DFT-r2SCAN predicts that an O atom (of a hydroxyl; neighbours Zn at 2.04 Å (which has 4 O), Zn at 2.12 Å (5 O), Zn at 2.34 Å (4 O); H at 0.995 Å; 1.0 Å from the defect) at interstitial H (charge -1; as a hydroxyl; nearest metals Zn at 2.3 Å, Zn at 2.4 Å, Zn at 2.5 Å, Ga at 2.5 Å and Zn at 2.7 Å) in a-GaZnO (Ga:Zn = 1:5) (remark: such values missed their lab check; a learned potential made the glass; metals trap two of the electrons, and in HSE06 such forms are almost never as stable as charge +1; includes a lasting rearrangement of the glass; the sign means little, as η is near 1) has an electric quadrupole coupling constant C_Q of the O-17 nucleus of -3.47 MHz and an EFG tensor asymmetry of 0.89.